DFT results

Calculations on a (100) slab of USiSe (I4/mmm, tetragonal) (thickness t = 3.9 Å) with DFT (r2SCAN) (remark: doubtful: it includes the strain energy of another functional's geometry) yield a surface energy σ of 0.8 J/m^2. Calculations on a (110) slab of RhPd$_{4}$Ni$_{4}$ (I4/mmm, tetragonal) (thickness t = 22.4 Å) with DFT-PBEsol yield a surface energy σ of 1.9 J/m^2. With PET-MAD-S 1.6 (machine-learned potential), we obtain for the (100) surface of Nb3Ru4Cu (I4/mmm) (11.0 Å film) a surface energy σ of 2.4 J/m^2. With hybrid DFT (HSE06), we obtain for the (11-20) surface of ZrNbCAs (P-3m1) (5.0 Å film) (remark: doubtful: it includes the strain energy of another functional's geometry) a surface energy σ of 2.3 J/m^2. Calculations on a (001) slab of Pt$_{2}$GaSi (P2$_{1}$/m, monoclinic) (thickness t = 12.5 Å) with DFT-PBEsol yield a surface energy σ of 1.5 J/m^2. Calculations on the (10-10) surface of Ta2Ni3Al (P63/mmc) (4.2 Å film) with MACE-MPA-0 (machine-learned potential) yield a surface energy σ of 2.5 J/m^2. With HSEsol, we obtain for a (100) slab of VMoRu (P4/nmm, tetragonal) (thickness t = 6.0 Å) (remark: doubtful: it includes the strain energy of another functional's geometry) a surface energy σ of 3.4 J/m^2. Calculations on a (100) slab of Au$_{8}$In (C2/m, monoclinic) (thickness t = 17.2 Å) with GAM (remark: doubtful: it includes the strain energy of another functional's geometry) yield a surface energy σ of 0.7 J/m^2. With MACE-MPA-0 (machine-learned potential), we obtain for a (100) slab of Ba$_{4}$BiI$_{5}$ (Immm, orthorhombic) (thickness t = 10.3 Å) a surface energy σ of 0.3 J/m^2. With r²SCAN+D3(BJ)-ATM, we obtain for a (010) slab of In$_{3}$Se$_{2}$S$_{2}$ (C2/m, monoclinic) (thickness t = 3.9 Å) a surface energy σ of 0.5 J/m^2. With N12, we obtain for the (010) surface of Y6Rh5Cu (Cmmm) (14.3 Å film) (remark: doubtful: it includes the strain energy of another functional's geometry) a surface energy σ of 1.4 J/m^2. Calculations on a (10-10) slab of ordered W$_{0.625}$Mo$_{0.375}$ (R32, rhombohedral) (thickness t = 8.2 Å) with r²SCAN+SOC (remark: doubtful: it includes the strain energy of another functional's geometry) yield a surface energy σ of 3.6 J/m^2. With r²SCAN+D3(BJ), we obtain for a (11-20) slab of RbZnP (P-6m2, hexagonal) (thickness t = 10.1 Å) a surface energy σ of 0.6 J/m^2. Calculations on the (100) surface of D023 MgAg3 (I4/mmm) (10.2 Å film) with EAM (force field) yield a surface energy σ of 0.8 J/m^2. With DFT (LDA), we obtain for a (100) slab of MoCoNi$_{2}$Si$_{5}$ (I-4m2, tetragonal) (thickness t = 5.6 Å) (remark: doubtful: it includes the strain energy of another functional's geometry) a surface energy σ of 2.1 J/m^2. With DFT-PBEsol, we obtain for the (0001) surface of Pd3In (P63/mmc) (11.3 Å film) a surface energy σ of 1.4 J/m^2.